First-principles data

IrNi₄Co (No. 2) | r²SCAN | abs(CQ) for Ir: 21.6 MHz | Ir NQR frequency ν_NQR (highest line): 10.9 MHz
AuLaSi (No. 71) | r²SCAN | abs(CQ) for Au: 642 MHz | Au NQR frequency ν_NQR (highest line): 321 MHz
HgNi₂Gd (No. 51) | r²SCAN | abs(CQ) for Hg: 156 MHz | Hg NQR frequency ν_NQR (highest line): 87.9 MHz
AuIr₂Mg₆ (No. 164) | r²SCAN | abs(CQ) for Au: 33.8 MHz | Au NQR frequency ν_NQR (highest line): 16.9 MHz
Sn₄IrNi (No. 123) | r²SCAN | abs(CQ) for Ir: 93.2 MHz | Ir NQR frequency ν_NQR (highest line): 46.6 MHz
La2PdAuZn4 (Amm2) | r²SCAN | abs(CQ) for Au: 443 MHz | Au NQR frequency ν_NQR (highest line): 224 MHz
AlAuCa (No. 62) | r²SCAN | abs(CQ) for Au: 312 MHz | Au NQR frequency ν_NQR (highest line): 158 MHz
AlAu₂Sc₂ (No. 127) | r²SCAN | abs(CQ) for Au: 263 MHz | Au NQR frequency ν_NQR (highest line): 138 MHz
Sn₂AuBa (No. 63) | r²SCAN | abs(CQ) for Au: 104 MHz | Au NQR frequency ν_NQR (highest line): 57.4 MHz
PtRhTaTi (No. 119) | r²SCAN | abs(CQ) for Ta: 331 MHz | Ta NQR frequency ν_NQR (highest line): 71.0 MHz | zz component of the Rh electric-field-gradient tensor in its principal axis system: -0.77 ×10²¹ V/m² | zz component of the Pt electric-field-gradient tensor in its principal axis system: -4.89 ×10²¹ V/m² | asymmetry parameter of the electric field gradient at Pt: 0.00
RbAuSe₂O₈ (No. 12) | r²SCAN | abs(CQ) for Au: 70.4 MHz | Au NQR frequency ν_NQR (highest line): 35.5 MHz
CsHgCdF6 (C2/m) | r²SCAN | abs(CQ) for Hg: 106 MHz | Hg NQR frequency ν_NQR (highest line): 56.1 MHz
Ir₃BaSi₂ (No. 191) | r²SCAN | abs(CQ) for Ir: 119 MHz | Ir NQR frequency ν_NQR (highest line): 61.3 MHz
AlHfIr₂ (No. 123) | r²SCAN | abs(CQ) for Hf: 703 MHz | Hf NQR frequency ν_NQR (highest line): 151 MHz
Sr2Au2In (P4/mbm) | r²SCAN | abs(CQ) for Au: 348 MHz | Au NQR frequency ν_NQR (highest line): 178 MHz
AuNiTe₂ (No. 166) | r2SCAN+rVV10 | abs(CQ) for Au: 511 MHz | Au NQR frequency ν_NQR (highest line): 255 MHz | zz component of the Te electric-field-gradient tensor in its principal axis system: 2.17 ×10²¹ V/m²
SrOsO3 (C2/m) | r²SCAN | abs(CQ) for Os: 1416 MHz | Os NQR frequency ν_NQR (highest line): 708 MHz
Zn₃IrCa₂ (No. 194) | r²SCAN | abs(CQ) for Ir: 333 MHz | Ir NQR frequency ν_NQR (highest line): 166 MHz
AuPt₂PdBa₆ (No. 146) | r²SCAN | abs(CQ) for Au: 70.0 MHz | Au NQR frequency ν_NQR (highest line): 35.0 MHz
LaOsSi3 (I4mm) | r²SCAN | abs(CQ) for Os: 130 MHz | Os NQR frequency ν_NQR (highest line): 65.1 MHz
InSc₂La₈ (No. 12) | r²SCAN | abs(CQ) for In: 20.6 MHz | In NQR frequency ν_NQR (highest line): 3.37 MHz
AuHg₂CsBr₈ (No. 2) | r2SCAN+rVV10 | abs(CQ) for Hg: 423 MHz | Hg NQR frequency ν_NQR (highest line): 211 MHz | zz component of the Au electric-field-gradient tensor in its principal axis system: -5.74 ×10²¹ V/m² | asymmetry parameter of the electric field gradient at Au: 0.22 | abs(CQ) for Au: 75.9 MHz | Au NQR frequency ν_NQR (highest line): 38.3 MHz
AuCu₂Pt₃ (No. 164) | r²SCAN | abs(CQ) for Au: 33.3 MHz | Au NQR frequency ν_NQR (highest line): 16.7 MHz
Ga₂CuIr₄Ni (No. 123) | r²SCAN | abs(CQ) for Ir: 70.3 MHz | Ir NQR frequency ν_NQR (highest line): 37.0 MHz
AuZr₂P (No. 166) | r²SCAN | abs(CQ) for Au: 362 MHz | Au NQR frequency ν_NQR (highest line): 181 MHz
SrHg2F8 (I422) | r²SCAN | abs(CQ) for Hg: 194 MHz | Hg NQR frequency ν_NQR (highest line): 101 MHz
HgCsHF₆ (No. 8) | r²SCAN | abs(CQ) for Hg: 180 MHz | Hg NQR frequency ν_NQR (highest line): 90.2 MHz
GaAuLa₂ (No. 123) | r²SCAN | abs(CQ) for Au: 17.1 MHz | Au NQR frequency ν_NQR (highest line): 8.54 MHz
In₂Ir₄Mg₂B (No. 139) | r²SCAN | abs(CQ) for Ir: 479 MHz | Ir NQR frequency ν_NQR (highest line): 254 MHz
IrAuSe₂ (No. 166) | r²SCAN | abs(CQ) for Ir: 277 MHz | Ir NQR frequency ν_NQR (highest line): 139 MHz
6H-Ir₂LuBa₃O₉ | r²SCAN | abs(CQ) for Ir: 631 MHz | Ir NQR frequency ν_NQR (highest line): 315 MHz
ScAuSrTe₃ (No. 11) | r2SCAN+rVV10 | abs(CQ) for Au: 102 MHz | Au NQR frequency ν_NQR (highest line): 55.4 MHz